DFT results

Calculations on one CH4 molecule on free-standing monolayer h-BN with a ten-atom hole (two fused rings) whose 8 rim atoms each carry one H (the relaxed defect's two sides differ, and one is called the upper, in its physisorption well on the upper side) with r2SCAN+rVV10 yield a height of its centre of mass above the sheet's mid-plane of 2.02 Å, an in-plane separation between the molecular center of mass (COM) and the center of the defect of 0.15 angstrom, a Bader charge q of the molecule of 0.00 e, a d_min(C_mol–H_sheet) of 2.86 angstrom, a shortest distance from the molecule's H to the sheet's H of 2.41 Å and a longest C-H bond length in the molecule of 1.092 Å.